Simulation summary

InGa2N3 (100) surface (space group Cmc2_1, No. 36), d_slab = 9.9 Å
functional: PBEsol+D3(BJ)
electron affinity: 4.88 eV

rhombohedral Ca3SiO5 (space group R3m), neutral Ca vacancy (site 1 of 3), 27-atom cell, from the pure elements
functional: PBEsol
formation energy: 8.01 eV

Ir3Ni2PtCu3 (space group P31m)
functional: PET-OMat-S (machine-learned potential)
shear modulus (Hill average): 94.37 GPa
Young's modulus (Hill average): 247.2 GPa
highest zone-centre vibration of the computed cell: 236.7 cm⁻¹
energy of mixing from IrNiCu and IrPtCu in the P3m1 structure: -18.05 meV/atom
Poisson's ratio (Hill average): 0.310
longitudinal speed of sound in a polycrystal: 4.759 km/s

CdSnS3 (space group R3m)
functional: PBE+D3(BJ)
density of states within about 0.2 eV of the Fermi level: 0.241 states/eV per atom

ordered In0.5Ga0.5Se (space group P3m1, No. 156), Zn substituting for Ga (ZnGa) (site 1 of 2), substituted fraction x = 1/8
functional: r²SCAN+D3(BJ)
remark: doubtful
substitution energy: 0.53 eV

Pb2GeSiO8 (space group C2/m, No. 12)
functional: PBE
remark: doubtful: the gap is so narrow that the bands may be crossed or inverted
calculated band gap: 0.13 eV

IrCoGe2 (100) surface (space group P2_1, No. 4), d_slab = 14.2 Å
functional: PBEsol
work function: 4.70 eV

SnSSe (space group P3m1), Cl substituting for S (site 1 of 2), 1 in 8
functional: PBE+D3
remark: doubtful: it includes the strain energy of another functional's geometry
substitution energy: -0.52 eV

FeTi2S4 (space group C2/m, No. 12)
functional: LDA
lattice constant a: 12.13 Å
lattice constant b: 3.297 Å
lattice constant c: 5.621 Å
density: 4.636 g/cm³
mean distance to the nearest neighbour: 2.278 Å
β of the conventional cell: 116.9 °
experiment: FeTi2S4 (heideite, C2/m): density 3.95 g/cm³

LiF (space group Fm-3m), (110) surface, 9.9 Å film
functional: HSE06@PBE
ionization potential: 8.98 eV
experiment: LiF (Fm-3m): ionisation energy 12 eV (approximate value, top of F 2p valence band)

PbSi2C3 (space group P6_3mc, No. 186), neutral missing C atom (VC) (next to 4 Si), relative to the pure elements, supercell of 36 atoms
functional: BLYP
remark: doubtful: it includes the strain energy of another functional's geometry
formation energy: 3.62 eV

InSb, (110) film, about 9 Å thick, with N for the outermost Sb
functional: r²SCAN+rVV10
calculated band gap: 0.00 eV

W2Mo (001) surface (space group I4/mmm, No. 139), d_slab = 14.2 Å
functional: PBEsol
density of states within about 0.2 eV of the Fermi level: 0.825 states/eV per atom

zabuyelite (Li2CO3) (space group C2/c), (001) surface, 11.5 Å film
functional: r2SCAN
ionization potential: 6.42 eV

WMo2Si6 (space group C222, No. 21)
functional: PBEsol
lowest optical phonon at the zone centre (negative if imaginary): 169.3 cm⁻¹

potassium metaantimonate (11-20) surface (space group R-3, No. 148), d_slab = 5.4 Å
functional: PBE
ionization potential: 5.91 eV

strontium digallide (space group P6/mmm, No. 191), neutral missing Sr atom (VSr), 24-atom supercell, Ga-rich conditions
functional: MACE-MPA-0 (machine-learned potential)
formation energy: 1.08 eV

NbMoTe4 (space group P-6m2, No. 187), neutral Mo self-interstitial (Mo(i)), relative to the pure elements, supercell of 24 atoms
functional: rVV10
formation energy: 1.82 eV

β-digallium triselenide (010) surface, d_slab = 17.5 Å
functional: HSE06@PBE
calculated band gap: 2.14 eV
experiment: bulk Ga2Se3 (β, Cc): band gap 2.04 eV (77 K, indirect, electroabsorption)

SrCd2As2 (0001) surface (space group P-3m1, No. 164), d_slab = 22.0 Å
functional: HSEsol
ionization potential: 4.58 eV

rock-salt ZnO (space group Fm-3m), (001) surface, 12.8 Å film
functional: PBEsol
surface energy: 0.76 J/m2

RbLaO2 (11-20) surface (space group R-3m, No. 166), d_slab = 5.6 Å
functional: HSE06@PBE
calculated band gap: 2.70 eV

Sc2In4O9 (space group Cm)
functional: PBEsol
density: 6.491 g/cm³
mean distance to the nearest neighbour: 2.121 Å
lattice constant a: 13.56 Å
lattice constant b: 3.259 Å
lattice constant c: 8.184 Å
β of the conventional cell: 101.4 °

HfZr2TiN2 (010) surface (space group Amm2, No. 38), d_slab = 3.8 Å
functional: PBEsol
surface energy: 2.37 J/m2